When the aqueous InCl2(H2O)-OIn(OH)2(H2O) + H3PO4 reaction (In–O cleavage, In2O3 cluster model) (3 further explicit waters, etchant at 1 mol/L, a path on which the metal first binds the new group) is calculated with PBE0-D3(BJ)/SMD//B3LYP-D4 (remark: this method missed its lab check; the change with temperature is unreliable; the metal has fewer neighbors than in many solids, so may react far more easily than its film; the metal may hold too few waters; ωB97M-V's barriers on metals are below measured ones; forms with a further bridge, which can be much lower, were left out), the log10 of the per-bond transition state theory rate in s⁻¹ at 80 °C in 1 M etchant is 9.2 and the log10 of the per-bond transition state theory rate in s⁻¹ at 160 °C in 1 M etchant is 9.8.
We ran r²SCAN on an O atom (bonded to 3 In and 1 Ga; to 4 In without the defect; 3.62 Å from the defect) at interstitial H (charge +1; as a hydroxyl; nearest metals In at 2.8 Å, Zn at 2.8 Å, In at 2.9 Å, Ga at 3.4 Å and In at 3.7 Å) in amorphous In-Ga-Zn-O (In:Ga:Zn = 10:1:1) (remark: not checked against measurements; a learned potential made the glass; includes a lasting rearrangement of the glass; without the cell's charged background, about 0.2 eV higher per unit of positive charge; with the core hole its sign may differ) and found that its initial-state O 1s core-level binding energy shift relative to the O average in the defect-free film is -0.01 eV and its initial-state oxygen 1s core-electron binding energy minus that of the same atom without the defect is 0.67 eV.
When a Ga atom (neighbours O at 1.82, 1.86 and 1.86 Å; H at 1.61 Å; nearest metal Ga at 3.02 Å; 1.61 Å from the defect) at an O vacancy holding one H (charge -1; as H on metal; the missing O was bonded to 3 Ga; nearest metals Ga at 1.9 Å, Ga at 2.1 Å, Ga at 2.4 Å, Ga at 2.7 Å and Ga at 3.4 Å) in amorphous In-Ga oxide (In:Ga = 1:2) is calculated with r²SCAN (remark: such values missed their lab check; a learned potential made the glass; it may ionize in a larger cell; metals trap two of the electrons, and in HSE06 such forms are almost never as stable as charge +1), the ⁷¹Ga quadrupolar coupling constant C_Q is 12.3 MHz and the EFG asymmetry parameter η is 0.79.
We ran r²SCAN on Mg-substituted polar orthorhombic Hf0.5Zr0.5O2 with Mg on 3.12% of cation sites, having compensating vacancies on 1.56% and uncompensated vacancies on 1.56% of its O sites (stress-free, one quasi-random Zr16Hf15MgO62 cell, single domain, axis 1 the long one and 3 along the polarization as counted from fluorite) (remark: not checked against measurements) and found that its 33 component of the piezoelectric stress tensor e is -1.04 C/m2, its 31 component of the piezoelectric stress tensor e is -1.16 C/m2, its 32 component of the piezoelectric stress tensor e is -1.30 C/m2, its 15 component of the piezoelectric stress tensor e is -0.08 C/m2 and its 24 component of the piezoelectric stress tensor e is 0.90 C/m2.